RPBE ΔSCF on r²SCAN+rVV10 geometries predicts that a surface Ta atom (bonded to 5 N, and to Cl of the adsorbate; 0.5 Å below the adsorbate-free surface's top heavy atom) beside adsorbed atomic Cl on distorted, bare (100) slab of cubic TaN (at a coverage of 0.65/nm²) (remark: its lab check passed, but had no case like this; the thin slab distorts; the surface is metastable, as it has a lower form; the slab is probably too thin, so it may be 0.4 eV off) has a core-level Ta 4f7/2 binding-energy shift (relative to the substrate's own line) of -0.03 eV.